DFT results

Compound  Symmetry  Case  Method  Result
ordered CaS0.25Se0.75  #123  -  PET-OMAD-S (machine-learned potential)  bulk elastic modulus 52 GPa
InGa2AlAs4  #25  +0.8% (001) biaxial strain  PET-OMAD-S (machine-learned potential)  energy relative to the unstrained structure 0.817 meV per atom; ⟨σ_∥⟩ (tension positive) 0.676 GPa